Crystal; Symmetry; Case; Theory; Remark; Result
hydroxylated MgO(111), with 13.1 bridging OH per nm²; -; "band of the bend of OH bonded to three Mg (the higher in wavenumber of 2 such; 4 modes per cell) at the reacting site after the step O-H* + HfCl4 → O-HfCl3* + HCl, 0.9 nm² cell"; rev-vdW-DF2; "such values missed their lab check in r2SCAN+rVV10; the product may have lower forms"; intensity-weighted ⟨ν̃_harm⟩ 736 cm⁻¹
HfN; Fm-3m; H migration by the interstitial mechanism, no tunneling; PBEsol + harmonic transition-state theory on rescaled r2SCAN geometries and vibrations; not checked against measurements; "log10 of the diffusion coefficient in m²/s at 100 °C -25.8; log10 of the diffusion coefficient in m²/s at 400 °C -16.9; log10 of the diffusion coefficient in m²/s at 800 °C -12.8; activation energy for diffusion from the Arrhenius slope at 400 °C 1.48 eV; common logarithm of the diffusion frequency factor D₀ in m²/s at 400 °C -5.8"
reaction TiF4* + Si* → TiF3* + SiF* on Si-terminated C54-TiSi2(111) precovered with 8.8 Si per nm²; -; 1.36 nm² cell; optB88-vdW//rev-vdW-DF2; this method puts whole depositions too far uphill; ΔE_rxn (species adsorbed separately) -0.12 eV
cobalt aluminide; Pm-3m, no. 221; migration of the Cl interstitial, under 1 bar each of HCl and H2, as if the solution stayed dilute and no compound formed; PBEsol + harmonic transition-state theory on rescaled r2SCAN geometries and vibrations; "not checked against measurements; run without spin, though r2SCAN would give the crystal moments; the small cell strains the interstitial, raising its energy; the small cell strains the saddle, raising its energy"; "log10 permeability in atoms/(m·s) at 100 °C -90.5; log10 permeability in atoms/(m·s) at 400 °C -42.5; log10 permeability in atoms/(m·s) at 800 °C -20.2"
W single atom + V_S(top) in free-standing 1T-TiS2 monolayer; -; -; HSE06+rVV10 on r2SCAN+rVV10 geometries; "not checked against measurements; a lower path may be missing; the highest hop lies on one face, not in the crossing"; permeation barrier across the sheet, referenced to the lowest-energy site 2.64 eV
polar orthorhombic (Pca21) HfO2; -; (001) film at +1% biaxial strain, uniform polarization reversal with oxygen crossing the cation planes, through Pbcm; DFT-r2SCAN; "the same calculation in r2SCAN+rVV10 missed its lab check; real films switch at far lower fields"; "intrinsic coercive field from the maximum slope of the switching path, forward 18.3 MV/cm; intrinsic E_c from the steepest slope of the path (backward) 18.3 MV/cm"
gaseous Co(CO)2(NO)(PH3); -; -; PBE0-D3(BJ); -; "Co-C bond distance, center to ligand 1.787 angstrom; Co-N bond distance, center to ligand 1.649 angstrom; Co-P bond distance, center to ligand 2.191 angstrom; IAO net atomic charge on the central cobalt atom 0.60 e; QTAIM charge on the central Co 0.59 e"
polar orthorhombic (Pca21) HfO2 with Sc on 12.5% of the cation sites and F on 6.25% of the anion sites; -; stress-free, one quasi-random Hf28Sc4O60F4 cell, uniform polarization reversal with the polar and spacer layers swapping roles; HSE06 on r2SCAN+rVV10 geometries; "not checked against measurements; may be too low, as this method's own top may lie elsewhere; another path to the same state is lower"; ferroelectric switching energy barrier 72.1 meV per formula unit